Simulation summary

Sc3AlAs4S16 (I-4) by DFT-r2SCAN (remark: doubtful: the cell and its end members may not have kept one structure) → energy of mixing from ScAsS4 and AlAsS4 in the I-4 structure 3.077 meV/atom
ScAlAs2S8 (P-4) by PET-OMat-S (machine-learned potential) (remark: doubtful: the cell and its end members may not have kept one structure) → energy of mixing from ScAsS4 and AlAsS4 in the I-4 structure 7.940 meV/atom